When lithium scandium oxide (Li3ScO3) in P-31m is calculated with DFT-r2SCAN, the shear modulus G is 78 GPa and the Young's modulus of elasticity is 189 GPa.